First-principles data

r2SCAN+rVV10 run on Fr2NaTmCl6 (Fm-3m, No. 225) finished: m*_DOS (electrons) = 3.8 m_e, effective density of states in the conduction band at 300 K = 1.8e+20 cm⁻³, CB1–CB2 separation = 0.00 eV, effective mass (holes) = 2.5 m_e, density of states effective mass of holes = 9.5 m_e, VB effective density of states at 300 K = 7.4e+20 cm⁻³
r2SCAN meta-GGA run on PbZrO3 (Imma, No. 74) finished: m*_DOS (electrons) = 0.36 m_e, effective density of states in the conduction band at 300 K = 5.5e+18 cm⁻³, CB1–CB2 separation = 0.95 eV, effective mass (holes) = 0.89 m_e, density of states effective mass of holes = 1.4 m_e, VB effective density of states at 300 K = 4e+19 cm⁻³
r2SCAN+rVV10 run on SrAlSb2 (C2/c) finished: m*_DOS (electrons) = 1.2 m_e, effective density of states in the conduction band at 300 K = 3.2e+19 cm⁻³, CB1–CB2 separation = 0.40 eV, effective mass (holes) = 0.61 m_e, density of states effective mass of holes = 2.3 m_e, VB effective density of states at 300 K = 8.6e+19 cm⁻³
r2SCAN meta-GGA run on CaZn2F6 (C2/m, No. 12) finished: m*_DOS (electrons) = 0.56 m_e, effective density of states in the conduction band at 300 K = 1e+19 cm⁻³, CB1–CB2 separation = 3.29 eV, effective mass (holes) = 4.2 m_e, density of states effective mass of holes = 9.2 m_e, VB effective density of states at 300 K = 7e+20 cm⁻³
r2SCAN meta-GGA run on Y2MgSnO6 (R3, No. 146) finished: m*_DOS (electrons) = 0.48 m_e, effective density of states in the conduction band at 300 K = 8.4e+18 cm⁻³, CB1–CB2 separation = 1.79 eV, effective mass (holes) = 4.2 m_e, density of states effective mass of holes = 13 m_e, VB effective density of states at 300 K = 1.1e+21 cm⁻³
r2SCAN+rVV10 run on RbCdScS3 (P2_1/m, No. 11) finished: m*_DOS (electrons) = 2.3 m_e, effective density of states in the conduction band at 300 K = 9e+19 cm⁻³, CB1–CB2 separation = 0.24 eV, effective mass (holes) = 1.3 m_e, density of states effective mass of holes = 2.1 m_e, VB effective density of states at 300 K = 7.4e+19 cm⁻³
r2SCAN+rVV10 run on AgIn5Se8 (P-42m, No. 111) finished: m*_DOS (electrons) = 0.13 m_e, effective density of states in the conduction band at 300 K = 1.2e+18 cm⁻³, CB1–CB2 separation = 1.19 eV, effective mass (holes) = 1.3 m_e, density of states effective mass of holes = 5.3 m_e, VB effective density of states at 300 K = 3e+20 cm⁻³
r2SCAN meta-GGA run on TlAgSO4 (P6_3, No. 173) finished: m*_DOS (electrons) = 2.0 m_e, effective density of states in the conduction band at 300 K = 7.2e+19 cm⁻³, CB1–CB2 separation = 0.83 eV, effective mass (holes) = 3.9 m_e, density of states effective mass of holes = 14 m_e, VB effective density of states at 300 K = 1.4e+21 cm⁻³
r2SCAN meta-GGA run on Na3Tm2BiS6 (C2/m, No. 12) finished: m*_DOS (electrons) = 1.2 m_e, effective density of states in the conduction band at 300 K = 3.2e+19 cm⁻³, CB1–CB2 separation = 0.24 eV, effective mass (holes) = 1.4 m_e, density of states effective mass of holes = 5.4 m_e, VB effective density of states at 300 K = 3.1e+20 cm⁻³
r2SCAN meta-GGA run on AgSO3 (P21/c) finished: m*_DOS (electrons) = 2.3 m_e, effective density of states in the conduction band at 300 K = 8.5e+19 cm⁻³, CB1–CB2 separation = 0.62 eV, effective mass (holes) = 6.1 m_e, density of states effective mass of holes = 10 m_e, VB effective density of states at 300 K = 8.2e+20 cm⁻³
r2SCAN+rVV10 run on C13H16Ru (P-1, No. 2) finished: m*_DOS (electrons) = 8.3 m_e, effective density of states in the conduction band at 300 K = 6e+20 cm⁻³, CB1–CB2 separation = 0.01 eV, effective mass (holes) = 13 m_e, density of states effective mass of holes = 10 m_e, VB effective density of states at 300 K = 8e+20 cm⁻³
r2SCAN meta-GGA run on LuZrF7 (P2_1, No. 4) finished: m*_DOS (electrons) = 5.3 m_e, effective density of states in the conduction band at 300 K = 3e+20 cm⁻³, CB1–CB2 separation = 0.00 eV, effective mass (holes) = 34 m_e, density of states effective mass of holes = 28 m_e, VB effective density of states at 300 K = 3.7e+21 cm⁻³
r2SCAN meta-GGA run on K3TlNp2O9 (P-3m1, No. 164) finished: m*_DOS (electrons) = 1.6 m_e, effective density of states in the conduction band at 300 K = 5.2e+19 cm⁻³, energy distance to the next-lowest conduction band with the same spin orientation = 0.29 eV, density of states effective mass of holes = 43 m_e, VB effective density of states at 300 K = 7.1e+21 cm⁻³, VB1–VB2 splitting in the spin channel of the VBM = 0.27 eV
r2SCAN+rVV10 run on C14H15BrN2O4 (P21) finished: m*_DOS (electrons) = 4.4 m_e, effective density of states in the conduction band at 300 K = 2.3e+20 cm⁻³, CB1–CB2 separation = 0.00 eV, effective mass (holes) = 8.0 m_e, density of states effective mass of holes = 6.5 m_e, VB effective density of states at 300 K = 4.2e+20 cm⁻³
r2SCAN meta-GGA run on KBaGaF6 (P312, No. 149) finished: m*_DOS (electrons) = 0.56 m_e, effective density of states in the conduction band at 300 K = 1e+19 cm⁻³, CB1–CB2 separation = 1.71 eV, effective mass (holes) = 20 m_e, density of states effective mass of holes = 17 m_e, VB effective density of states at 300 K = 1.7e+21 cm⁻³
r2SCAN+rVV10 run on Ag2TeSeS2 (Cc, No. 9) finished: m*_DOS (electrons) = 0.56 m_e, effective density of states in the conduction band at 300 K = 1e+19 cm⁻³, CB1–CB2 separation = 0.50 eV, effective mass (holes) = 1.6 m_e, density of states effective mass of holes = 3.1 m_e, VB effective density of states at 300 K = 1.4e+20 cm⁻³
r2SCAN+U run on Rb3Mn2PaO8 (C2) finished: m*_DOS (electrons) = 7.9 m_e, effective density of states in the conduction band at 300 K = 5.6e+20 cm⁻³, energy distance to the next-lowest conduction band with the same spin orientation = 0.01 eV, separation between the spin-up and spin-down conduction band minima = 1.39 eV, effective mass (holes) = 2.8 m_e, density of states effective mass of holes = 3.2 m_e
r2SCAN meta-GGA run on KSb(CO3)2 (C2/c) finished: m*_DOS (electrons) = 6.9 m_e, effective density of states in the conduction band at 300 K = 4.6e+20 cm⁻³, CB1–CB2 separation = 0.22 eV, effective mass (holes) = 3.5 m_e, density of states effective mass of holes = 6.3 m_e, VB effective density of states at 300 K = 3.9e+20 cm⁻³
r2SCAN+rVV10 run on KBaNbSe4 (P2_1/m, No. 11) finished: m*_DOS (electrons) = 1.5 m_e, effective density of states in the conduction band at 300 K = 4.6e+19 cm⁻³, CB1–CB2 separation = 0.27 eV, effective mass (holes) = 1.1 m_e, density of states effective mass of holes = 3.1 m_e, VB effective density of states at 300 K = 1.4e+20 cm⁻³
r2SCAN+rVV10 run on C16H14F6N4O6S2Te2 (P-1, No. 2) finished: m*_DOS (electrons) = 7.1 m_e, effective density of states in the conduction band at 300 K = 4.8e+20 cm⁻³, CB1–CB2 separation = 0.52 eV, effective mass (holes) = 4.7 m_e, density of states effective mass of holes = 4.6 m_e, VB effective density of states at 300 K = 2.5e+20 cm⁻³
r2SCAN+U+rVV10 run on Rb3KCr2Cl9 (P-3m1, No. 164) finished: m*_DOS (electrons) = 1.7 m_e, effective density of states in the conduction band at 300 K = 5.8e+19 cm⁻³, energy distance to the next-lowest conduction band with the same spin orientation = 0.05 eV, separation between the spin-up and spin-down conduction band minima = 2.13 eV, effective mass (holes) = 1.9 m_e, density of states effective mass of holes = 1.5 m_e
r2SCAN+U run on V4O5(PO4)2 (P1, No. 1) finished: m*_DOS (electrons) = 5.4 m_e, effective density of states in the conduction band at 300 K = 3.1e+20 cm⁻³, energy distance to the next-lowest conduction band with the same spin orientation = 0.28 eV, separation between the spin-up and spin-down conduction band minima = 0.88 eV, effective mass (holes) = 9.7 m_e, density of states effective mass of holes = 6.0 m_e
r2SCAN+rVV10 run on C13H10N2O (P2_1, No. 4) finished: m*_DOS (electrons) = 3.5 m_e, effective density of states in the conduction band at 300 K = 1.6e+20 cm⁻³, CB1–CB2 separation = 0.00 eV, effective mass (holes) = 3.6 m_e, density of states effective mass of holes = 4.4 m_e, VB effective density of states at 300 K = 2.3e+20 cm⁻³
r2SCAN+rVV10 run on Li2CuPuCl8 (P-1, No. 2) finished: m*_DOS (electrons) = 17 m_e, effective density of states in the conduction band at 300 K = 1.7e+21 cm⁻³, energy distance to the next-lowest conduction band with the same spin orientation = 0.15 eV, effective mass (holes) = 9.4 m_e, density of states effective mass of holes = 8.9 m_e, VB effective density of states at 300 K = 6.7e+20 cm⁻³